First-principles data

Task: estimate the SevenNet-0 (machine-learned potential) result for InY2CaS in #123.
Answer: single-crystal elastic constant C44 10.53 GPa, νH 0.357, polycrystalline longitudinal elastic wave velocity vl 4.825 km/s, aggregate shear-wave velocity VS 2.277 km/s and Debye temperature from elastic wave velocities 249.6 K

Task: estimate the DFT (PBEsol) result for In3PAsSb in #156.
Answer: single-crystal elastic constant C44 21.84 GPa, νH 0.299, calculated Vickers hardness (empirical relation) 3.692 GPa, polycrystalline longitudinal elastic wave velocity vl 3.973 km/s, aggregate shear-wave velocity VS 2.126 km/s and Debye temperature from elastic wave velocities 229.4 K

Task: estimate the PET-OMat-S (machine-learned potential) result for Ta5HfC6 in #164.
Answer: single-crystal elastic constant C44 216.8 GPa, νH 0.244, polycrystalline longitudinal elastic wave velocity vl 6.226 km/s, aggregate shear-wave velocity VS 3.621 km/s and Debye temperature from elastic wave velocities 531.2 K

Task: estimate the PET-MAD-S 1.6 (machine-learned potential) result for InRaO6I in #149.
Answer: single-crystal elastic constant C44 41.24 GPa, νH 0.293, polycrystalline longitudinal elastic wave velocity vl 4.623 km/s, aggregate shear-wave velocity VS 2.501 km/s and Debye temperature from elastic wave velocities 325.4 K

Q: What does MACE-MPA-0 (machine-learned potential) give for GaAu2Y3 in #123?
A: The single-crystal elastic constant C44 is 34.80 GPa, the νH is 0.320, the polycrystalline longitudinal elastic wave velocity vl is 3.763 km/s, the aggregate shear-wave velocity VS is 1.937 km/s and the Debye temperature from elastic wave velocities is 225.8 K.

Q: What does PET-MAD-S 1.6 (machine-learned potential) give for ZnPt2MgBa in #119?
A: The single-crystal elastic constant C44 is 33.49 GPa, the νH is 0.328, the polycrystalline longitudinal elastic wave velocity vl is 3.433 km/s, the aggregate shear-wave velocity VS is 1.736 km/s and the Debye temperature from elastic wave velocities is 208.1 K.

Q: What does PET-OMat-S (machine-learned potential) give for YCsSeTe in #160?
A: The single-crystal elastic constant C44 is 18.59 GPa, the νH is 0.249, the polycrystalline longitudinal elastic wave velocity vl is 3.320 km/s, the aggregate shear-wave velocity VS is 1.919 km/s and the Debye temperature from elastic wave velocities is 191.4 K.

Q: What does DFT (PBEsol) give for NiMg2 in #140?
A: The single-crystal elastic constant C44 is 32.59 GPa, the isotropically averaged Drude plasma energy is 4.444 eV, the free-carrier plasma energy in the ab plane is 4.805 eV, the ħω_p,c is 3.618 eV, the direction-averaged ρλ is 14.92 10⁻¹⁶ Ω m² and the basal-plane ρλ is 12.94 10⁻¹⁶ Ω m².

Task: estimate the PET-MAD-S 1.6 (machine-learned potential) result for Sc5Y3N8 in P4mm.
Answer: single-crystal elastic constant C44 141.1 GPa, νH 0.167, polycrystalline longitudinal elastic wave velocity vl 8.419 km/s, aggregate shear-wave velocity VS 5.325 km/s and Debye temperature from elastic wave velocities 748.0 K

Task: estimate the DFT (r2SCAN) result for Ga2Ir3Sr in #191.
Answer: single-crystal elastic constant C44 81.74 GPa, νH 0.297, polycrystalline longitudinal elastic wave velocity vl 4.625 km/s, aggregate shear-wave velocity VS 2.487 km/s and Debye temperature from elastic wave velocities 317.2 K

Task: estimate the PET-OMAD-S (machine-learned potential) result for MoHfVC3 in #164.
Answer: single-crystal elastic constant C44 191.4 GPa, νH 0.260, polycrystalline longitudinal elastic wave velocity vl 7.164 km/s, aggregate shear-wave velocity VS 4.081 km/s and Debye temperature from elastic wave velocities 620.8 K

Task: estimate the MACE-MPA-0 (machine-learned potential) result for Cd3HgS2Te2 in #156.
Answer: single-crystal elastic constant C44 11.69 GPa, νH 0.347, polycrystalline longitudinal elastic wave velocity vl 3.167 km/s, aggregate shear-wave velocity VS 1.534 km/s and Debye temperature from elastic wave velocities 162.4 K